First-principles data

With rev-vdW-DF2, we obtain for solid B3N3Cl6 (SMILES ClB1N(Cl)B(Cl)N(Cl)B(Cl)N1Cl) (molecular crystal, space group R3, 1 formula unit per primitive cell) (remark: this method missed its lab check on differences between like compounds; melting and decomposition are ignored; this functional's sublimation energies depend on the pseudopotentials) a decadic logarithm of the saturation pressure p_sat in Pa at 25 °C of -2.4, a decadic logarithm of the saturation pressure p_sat in Pa at 75 °C of 0.1, a decadic logarithm of the saturation pressure p_sat in Pa at 125 °C of 2.0, a decadic logarithm of the saturation pressure p_sat in Pa at 175 °C of 3.5 and a solid–vapour equilibrium temperature at 1 Torr of 400 K. With r²SCAN-D4//rev-vdW-DF2, we obtain for Bi(O2CCF3)3(cr) (molecules joined by long bonds, space group P21/c, 4 formula units per primitive cell) (remark: the same calculation in rev-vdW-DF2 missed its lab check on differences between like compounds; melting and decomposition are ignored; this method overstates metal-organics' vapor pressures, on average over tenfold; a very soft mode may overstate the entropy and pressure) a decadic logarithm of the saturation pressure p_sat in Pa at 25 °C of -9.6, a decadic logarithm of the saturation pressure p_sat in Pa at 175 °C of -0.3, a decadic logarithm of the saturation pressure p_sat in Pa at 225 °C of 1.5, a decadic logarithm of the saturation pressure p_sat in Pa at 275 °C of 3.0 and a solid–vapour equilibrium temperature at 1 Torr of 519 K. With r²SCAN-D4//rev-vdW-DF2, we obtain for solid Sn(tBu)2(OAc)2 (4 formula units per primitive cell of the P21/c molecular crystal) (remark: the same calculation in rev-vdW-DF2 missed its lab check on differences between like compounds; melting and decomposition are ignored; this method overstates metal-organics' vapor pressures, on average over tenfold) a decadic logarithm of the saturation pressure p_sat in Pa at 25 °C of 0.6, a decadic logarithm of the saturation pressure p_sat in Pa at 50 °C of 1.9, a decadic logarithm of the saturation pressure p_sat in Pa at 100 °C of 3.9, a decadic logarithm of the saturation pressure p_sat in Pa at 150 °C of 5.5 and a solid–vapour equilibrium temperature at 1 Torr of 328 K. With PBE0-D4//rev-vdW-DF2, we obtain for solid C12H24B2O4 (SMILES CC1(C)OB(B2OC(C)(C)C(C)(C)O2)OC1(C)C) (ordered model of a disordered molecular solid, P21/c symmetry, primitive-cell Z = 2) (remark: the same calculation in rev-vdW-DF2 missed its lab check on differences between like compounds; melting and decomposition are ignored; a very soft mode may overstate the entropy and pressure) a decadic logarithm of the saturation pressure p_sat in Pa at 25 °C of 0.9, a decadic logarithm of the saturation pressure p_sat in Pa at 75 °C of 3.1, a decadic logarithm of the saturation pressure p_sat in Pa at 125 °C of 4.8, a decadic logarithm of the saturation pressure p_sat in Pa at 175 °C of 6.0 and a solid–vapour equilibrium temperature at 1 Torr of 323 K. With r²SCAN-D4//rev-vdW-DF2, we obtain for solid Mg(thf)(C5H5)2 (2 formula units per primitive cell of the C2/c molecular crystal) (remark: the same calculation in rev-vdW-DF2 missed its lab check on differences between like compounds; melting and decomposition are ignored; this method overstates metal-organics' vapor pressures, on average over tenfold; a very soft mode may overstate the entropy and pressure) a decadic logarithm of the saturation pressure p_sat in Pa at 25 °C of -1.9, a decadic logarithm of the saturation pressure p_sat in Pa at 75 °C of 1.0, a decadic logarithm of the saturation pressure p_sat in Pa at 125 °C of 3.2, a decadic logarithm of the saturation pressure p_sat in Pa at 175 °C of 4.9 and a solid–vapour equilibrium temperature at 1 Torr of 371 K. Calculations on solid Ni(C10H20N3S2)2 (C10H20N3S2 has SMILES CCN(CC)C(=S)N=C([S-])N(CC)CC) (molecular crystal, space group P-1, 2 formula units per primitive cell) with r²SCAN+rVV10//rev-vdW-DF2 (remark: the same calculation in rev-vdW-DF2 missed its lab check on differences between like compounds; melting and decomposition are ignored; a very soft mode may overstate the entropy and pressure) yield a decadic logarithm of the saturation pressure p_sat in Pa at 275 °C of 0.1. With r²SCAN-D4//rev-vdW-DF2, we obtain for solid Se2Cl2 (molecular crystal, space group P21/c, 4 formula units per primitive cell) (remark: the same calculation in rev-vdW-DF2 missed its lab check on differences between like compounds; melting and decomposition are ignored; the crystal's bond lengths may be wrong, to judge by measurements) a decadic logarithm of the saturation pressure p_sat in Pa at -25 °C of 2.3, a decadic logarithm of the saturation pressure p_sat in Pa at 25 °C of 4.4, a decadic logarithm of the saturation pressure p_sat in Pa at 75 °C of 5.8 and a solid–vapour equilibrium temperature at 1 Torr of 245 K. Calculations on solid Pb(C9H16NS2)2 (C9H16NS2 has SMILES CCN(C(=S)[S-])C1CCCCC1) (2 formula units per primitive cell of the P-1 molecular crystal) with rev-vdW-DF2 (remark: this method missed its lab check on differences between like compounds; melting and decomposition are ignored; this method overstates metal-organics' vapor pressures, on average over tenfold; this functional's sublimation energies depend on the pseudopotentials) yield a decadic logarithm of the saturation pressure p_sat in Pa at 25 °C of -15.2, a decadic logarithm of the saturation pressure p_sat in Pa at 275 °C of 0.5, a decadic logarithm of the saturation pressure p_sat in Pa at 325 °C of 2.0, a decadic logarithm of the saturation pressure p_sat in Pa at 375 °C of 3.3 and a solid–vapour equilibrium temperature at 1 Torr of 602 K. With rev-vdW-DF2, we obtain for solid Bi2(Et)4Te (crystal of discrete molecules, P43212, 4 f.u. per primitive cell) (remark: this method missed its lab check on differences between like compounds; melting and decomposition are ignored; this method overstates metal-organics' vapor pressures, on average over tenfold; a very soft mode may overstate the entropy and pressure; this functional's sublimation energies depend on the pseudopotentials) a decadic logarithm of the saturation pressure p_sat in Pa at 25 °C of -5.3, a decadic logarithm of the saturation pressure p_sat in Pa at 100 °C of -0.5, a decadic logarithm of the saturation pressure p_sat in Pa at 150 °C of 1.7, a decadic logarithm of the saturation pressure p_sat in Pa at 200 °C of 3.4 and a solid–vapour equilibrium temperature at 1 Torr of 435 K. Calculations on solid C4H10BCl3O (SMILES CC[O+](CC)[B-](Cl)(Cl)Cl) (molecular crystal, space group Pbcn, 8 formula units per primitive cell) with PBE0-D4//rev-vdW-DF2 (remark: the same calculation in rev-vdW-DF2 missed its lab check on differences between like compounds; melting and decomposition are ignored) yield a decadic logarithm of the saturation pressure p_sat in Pa at 25 °C of 0.8, a decadic logarithm of the saturation pressure p_sat in Pa at 50 °C of 1.9, a decadic logarithm of the saturation pressure p_sat in Pa at 100 °C of 3.7, a decadic logarithm of the saturation pressure p_sat in Pa at 150 °C of 5.0 and a solid–vapour equilibrium temperature at 1 Torr of 328 K. With PBE0-D4//rev-vdW-DF2, we obtain for solid Ti(C15H39N4Si3)(NHtBu) (C15H39N4Si3 has SMILES C[Si](C)(C)[N-]CCN(CC[N-][Si](C)(C)C)CC[N-][Si](C)(C)C) (molecular crystal, space group Cc, 2 formula units per primitive cell, hypothetical packing copied from the Zr analogue, an ordered model of a disordered crystal) (remark: the same calculation in rev-vdW-DF2 missed its lab check on differences between like compounds; melting and decomposition are ignored; this method overstates metal-organics' vapor pressures, on average over tenfold) a decadic logarithm of the saturation pressure p_sat in Pa at 25 °C of -2.4, a decadic logarithm of the saturation pressure p_sat in Pa at 150 °C of 3.4, a decadic logarithm of the saturation pressure p_sat in Pa at 200 °C of 4.9, a decadic logarithm of the saturation pressure p_sat in Pa at 250 °C of 6.0 and a solid–vapour equilibrium temperature at 1 Torr of 386 K. With PBE0-D4//rev-vdW-DF2, we obtain for solid Cr(C10H10)(CO)3 (C10H10 has SMILES CC1=Cc2ccccc2C1) (crystal of discrete molecules, P212121, 4 f.u. per primitive cell) (remark: the same calculation in rev-vdW-DF2 missed its lab check on differences between like compounds; melting and decomposition are ignored; this method overstates metal-organics' vapor pressures, on average over tenfold) a decadic logarithm of the saturation pressure p_sat in Pa at 25 °C of -1.7, a decadic logarithm of the saturation pressure p_sat in Pa at 75 °C of 0.9, a decadic logarithm of the saturation pressure p_sat in Pa at 125 °C of 2.9, a decadic logarithm of the saturation pressure p_sat in Pa at 175 °C of 4.4 and a solid–vapour equilibrium temperature at 1 Torr of 376 K. With r²SCAN+rVV10//rev-vdW-DF2, we obtain for solid C16H36N2O2Sb2 (SMILES CC(C)(C)[O][Sb]12=[Sb]([O]C(C)(C)C)([N]1C(C)(C)C)[N]2C(C)(C)C) (2 formula units per primitive cell of the P21/c molecular crystal) (remark: the same calculation in rev-vdW-DF2 missed its lab check on differences between like compounds; melting and decomposition are ignored) a decadic logarithm of the saturation pressure p_sat in Pa at 25 °C of -4.6, a decadic logarithm of the saturation pressure p_sat in Pa at 100 °C of -0.1, a decadic logarithm of the saturation pressure p_sat in Pa at 150 °C of 1.9, a decadic logarithm of the saturation pressure p_sat in Pa at 200 °C of 3.6 and a solid–vapour equilibrium temperature at 1 Torr of 429 K. Calculations on solid Ga(hfac)3 (molecular crystal, space group P21/c, 4 formula units per primitive cell, hypothetical packing copied from the Cr analogue) with r²SCAN-D4//rev-vdW-DF2 (remark: the same calculation in rev-vdW-DF2 missed its lab check on differences between like compounds; melting and decomposition are ignored; this method overstates metal-organics' vapor pressures, on average over tenfold; a very soft mode may overstate the entropy and pressure) yield a decadic logarithm of the saturation pressure p_sat in Pa at 0 °C of -1.9, a decadic logarithm of the saturation pressure p_sat in Pa at 25 °C of 0.0 and a decadic logarithm of the saturation pressure p_sat in Pa at 50 °C of 1.7. With r²SCAN-D4//rev-vdW-DF2, we obtain for solid Au(CNtBu)(CF3) (CF3 has SMILES F[C-](F)F) (ordered model of a disordered molecular solid, P21/c symmetry, primitive-cell Z = 8) (remark: the same calculation in rev-vdW-DF2 missed its lab check on differences between like compounds; melting and decomposition are ignored; this method overstates metal-organics' vapor pressures, on average over tenfold; a very soft mode may overstate the entropy and pressure) a decadic logarithm of the saturation pressure p_sat in Pa at 25 °C of -3.0, a decadic logarithm of the saturation pressure p_sat in Pa at 75 °C of -0.4, a decadic logarithm of the saturation pressure p_sat in Pa at 125 °C of 1.5, a decadic logarithm of the saturation pressure p_sat in Pa at 175 °C of 3.0 and a solid–vapour equilibrium temperature at 1 Torr of 416 K. Calculations on solid Zr2(acac)2(OiPr)6 (molecular crystal, space group P-1, 1 formula unit per primitive cell) with r²SCAN+rVV10//rev-vdW-DF2 (remark: the same calculation in rev-vdW-DF2 missed its lab check on differences between like compounds; melting and decomposition are ignored; the volume may be wrong, to judge by measurements) yield a decadic logarithm of the saturation pressure p_sat in Pa at 100 °C of -1.4 and a decadic logarithm of the saturation pressure p_sat in Pa at 150 °C of 1.4. With PBE0-D4//rev-vdW-DF2, we obtain for solid Al2(NHtBu)2Cl4 (molecular solid, space group: P21/c, formula units per primitive cell: 2, packing: hypothetical, from the Ga analog) (remark: the same calculation in rev-vdW-DF2 missed its lab check on differences between like compounds; melting and decomposition are ignored; this method overstates metal-organics' vapor pressures, on average over tenfold; a very soft mode may overstate the entropy and pressure) a decadic logarithm of the saturation pressure p_sat in Pa at 25 °C of -1.3. With r²SCAN+rVV10//rev-vdW-DF2, we obtain for solid In2(C7H10F6NO2)2(Me)4 (C7H10F6NO2 has SMILES COCCNCC([O-])(C(F)(F)F)C(F)(F)F) (2 formula units per primitive cell of the P21/c molecular crystal) (remark: the same calculation in rev-vdW-DF2 missed its lab check on differences between like compounds; melting and decomposition are ignored) a decadic logarithm of the saturation pressure p_sat in Pa at 150 °C of 0.0. Calculations on solid Hf(C8H16NO)4 (C8H16NO has SMILES CC(C)N=C([O-])C(C)(C)C) (molecular crystal, space group Cc, 2 formula units per primitive cell, hypothetical packing copied from the Zr analogue) with rev-vdW-DF2 (remark: this method missed its lab check on differences between like compounds; melting and decomposition are ignored; this method overstates metal-organics' vapor pressures, on average over tenfold; this functional's sublimation energies depend on the pseudopotentials) yield a decadic logarithm of the saturation pressure p_sat in Pa at 25 °C of -9.7, a decadic logarithm of the saturation pressure p_sat in Pa at 200 °C of 0.5, a decadic logarithm of the saturation pressure p_sat in Pa at 250 °C of 2.2, a decadic logarithm of the saturation pressure p_sat in Pa at 300 °C of 3.5 and a solid–vapour equilibrium temperature at 1 Torr of 522 K. With r²SCAN-D4//rev-vdW-DF2, we obtain for solid Al2(C12H18N2O2)(Me)4 (C12H18N2O2 has SMILES CC([O-])=CC(C)=NCCN=C(C)C=C(C)[O-]) (crystal of discrete molecules packed in P-1, 1 f.u. in the primitive cell) (remark: the same calculation in rev-vdW-DF2 missed its lab check on differences between like compounds; melting and decomposition are ignored; this method overstates metal-organics' vapor pressures, on average over tenfold; a very soft mode may overstate the entropy and pressure) a decadic logarithm of the saturation pressure p_sat in Pa at 150 °C of 2.1, a decadic logarithm of the saturation pressure p_sat in Pa at 200 °C of 4.0 and a decadic logarithm of the saturation pressure p_sat in Pa at 250 °C of 5.5. With r²SCAN+rVV10//rev-vdW-DF2, we obtain for solid Fe(C8H13SeSi)(C5H5) (C8H13SeSi has SMILES C[Si](C)(C)[Se]c1ccc[cH-]1) (molecular crystal, space group Pnma, 4 formula units per primitive cell) (remark: the same calculation in rev-vdW-DF2 missed its lab check on differences between like compounds; melting and decomposition are ignored) a decadic logarithm of the saturation pressure p_sat in Pa at 25 °C of -1.8, a decadic logarithm of the saturation pressure p_sat in Pa at 50 °C of -0.4, a decadic logarithm of the saturation pressure p_sat in Pa at 100 °C of 2.0, a decadic logarithm of the saturation pressure p_sat in Pa at 150 °C of 3.8 and a solid–vapour equilibrium temperature at 1 Torr of 377 K. Calculations on solid Mn(C5H4I)(CO)3 (C5H4I has SMILES Ic1cc[cH-]c1) (molecular crystal, space group P212121, 4 formula units per primitive cell) with PBE0-D4//rev-vdW-DF2 (remark: the same calculation in rev-vdW-DF2 missed its lab check on differences between like compounds; melting and decomposition are ignored; this method overstates metal-organics' vapor pressures, on average over tenfold; a very soft mode may overstate the entropy and pressure) yield a decadic logarithm of the saturation pressure p_sat in Pa at 0 °C of 0.0, a decadic logarithm of the saturation pressure p_sat in Pa at 25 °C of 1.4, a decadic logarithm of the saturation pressure p_sat in Pa at 50 °C of 2.5, a decadic logarithm of the saturation pressure p_sat in Pa at 100 °C of 4.3 and a solid–vapour equilibrium temperature at 1 Torr of 314 K. Calculations on Pt2(CO)2Cl4(cr) (2 formula units per primitive cell of the P42/m molecular crystal) with r²SCAN-D4//rev-vdW-DF2 (remark: the same calculation in rev-vdW-DF2 missed its lab check on differences between like compounds; melting and decomposition are ignored; this method overstates metal-organics' vapor pressures, on average over tenfold) yield a decadic logarithm of the saturation pressure p_sat in Pa at -25 °C of 0.5, a decadic logarithm of the saturation pressure p_sat in Pa at 25 °C of 3.1, a decadic logarithm of the saturation pressure p_sat in Pa at 75 °C of 5.0 and a solid–vapour equilibrium temperature at 1 Torr of 277 K. With r²SCAN+rVV10//rev-vdW-DF2, we obtain for solid Ca(dme)(C5H5)2 (molecular crystal, space group Fdd2, 2 formula units per primitive cell) (remark: the same calculation in rev-vdW-DF2 missed its lab check on differences between like compounds; melting and decomposition are ignored) a decadic logarithm of the saturation pressure p_sat in Pa at 25 °C of -7.3, a decadic logarithm of the saturation pressure p_sat in Pa at 150 °C of -0.2, a decadic logarithm of the saturation pressure p_sat in Pa at 200 °C of 1.5, a decadic logarithm of the saturation pressure p_sat in Pa at 250 °C of 2.9 and a solid–vapour equilibrium temperature at 1 Torr of 493 K. Calculations on solid Ga(C7H14NOS)3 (C7H14NOS has SMILES CC(C)N(C(=O)[S-])C(C)C) (molecular solid, space group: P-1, formula units per primitive cell: 2, packing: hypothetical, from the In analog) with PBE0-D4//rev-vdW-DF2 (remark: the same calculation in rev-vdW-DF2 missed its lab check on differences between like compounds; melting and decomposition are ignored; this method overstates metal-organics' vapor pressures, on average over tenfold; the molecule's bonding changes as it leaves the crystal) yield a decadic logarithm of the saturation pressure p_sat in Pa at 25 °C of -5.1, a decadic logarithm of the saturation pressure p_sat in Pa at 175 °C of 3.5, a decadic logarithm of the saturation pressure p_sat in Pa at 225 °C of 5.1, a decadic logarithm of the saturation pressure p_sat in Pa at 275 °C of 6.5 and a solid–vapour equilibrium temperature at 1 Torr of 415 K. Calculations on solid Zr(C8H13O3)4 (C8H13O3 has SMILES CC([O-])=CC(=O)OC(C)(C)C) (molecular crystal, space group I41/a, 2 formula units per primitive cell) with rev-vdW-DF2 (remark: this method missed its lab check on differences between like compounds; melting and decomposition are ignored; this method overstates metal-organics' vapor pressures, on average over tenfold; a very soft mode may overstate the entropy and pressure; this functional's sublimation energies depend on the pseudopotentials) yield a decadic logarithm of the saturation pressure p_sat in Pa at 200 °C of 0.2 and a decadic logarithm of the saturation pressure p_sat in Pa at 250 °C of 2.2. Calculations on solid In(tBu)3 (4 formula units per primitive cell of the P21/c molecular crystal) with PBE0-D4//rev-vdW-DF2 (remark: the same calculation in rev-vdW-DF2 missed its lab check on differences between like compounds; melting and decomposition are ignored; this method overstates metal-organics' vapor pressures, on average over tenfold; a very soft mode may overstate the entropy and pressure) yield a decadic logarithm of the saturation pressure p_sat in Pa at 0 °C of 2.7, a decadic logarithm of the saturation pressure p_sat in Pa at 25 °C of 3.9, a decadic logarithm of the saturation pressure p_sat in Pa at 50 °C of 4.9, a decadic logarithm of the saturation pressure p_sat in Pa at 100 °C of 6.5 and a solid–vapour equilibrium temperature at 1 Torr of 264 K. Calculations on solid Cr(C10H12O2)(CO)3 (C10H12O2 has SMILES CC1(c2ccccc2)OCCO1) (molecular crystal, space group P-1, 2 formula units per primitive cell) with PBE0-D4//rev-vdW-DF2 (remark: the same calculation in rev-vdW-DF2 missed its lab check on differences between like compounds; melting and decomposition are ignored; this method overstates metal-organics' vapor pressures, on average over tenfold) yield a decadic logarithm of the saturation pressure p_sat in Pa at 25 °C of -1.2, a decadic logarithm of the saturation pressure p_sat in Pa at 75 °C of 1.4, a decadic logarithm of the saturation pressure p_sat in Pa at 125 °C of 3.4, a decadic logarithm of the saturation pressure p_sat in Pa at 175 °C of 4.9 and a solid–vapour equilibrium temperature at 1 Torr of 365 K. Calculations on solid Y(hfac)3(C4H6N2)2 (C4H6N2 has SMILES Cn1ccnc1) (ordered C2/c representation of a disordered molecular crystal, 2-formula-unit primitive cell, hypothetically packed as in the analogous Dy compound) with r²SCAN+rVV10//rev-vdW-DF2 (remark: the same calculation in rev-vdW-DF2 missed its lab check on differences between like compounds; melting and decomposition are ignored; a very soft mode may overstate the entropy and pressure) yield a decadic logarithm of the saturation pressure p_sat in Pa at 25 °C of -9.6, a decadic logarithm of the saturation pressure p_sat in Pa at 75 °C of -4.9, a decadic logarithm of the saturation pressure p_sat in Pa at 125 °C of -1.5, a decadic logarithm of the saturation pressure p_sat in Pa at 175 °C of 1.2 and a solid–vapour equilibrium temperature at 1 Torr of 468 K. Calculations on solid Cu(C7H11N2)(C6H12) (C7H11N2 has SMILES CC([NH-])=CC1=NCCC1, C6H12 has SMILES C=CC(C)(C)C) (crystal of discrete molecules, P212121, 4 f.u. per primitive cell) with r²SCAN+rVV10//rev-vdW-DF2 (remark: the same calculation in rev-vdW-DF2 missed its lab check on differences between like compounds; melting and decomposition are ignored) yield a decadic logarithm of the saturation pressure p_sat in Pa at 25 °C of -3.0, a decadic logarithm of the saturation pressure p_sat in Pa at 75 °C of -0.2, a decadic logarithm of the saturation pressure p_sat in Pa at 125 °C of 2.0, a decadic logarithm of the saturation pressure p_sat in Pa at 175 °C of 3.6 and a solid–vapour equilibrium temperature at 1 Torr of 403 K.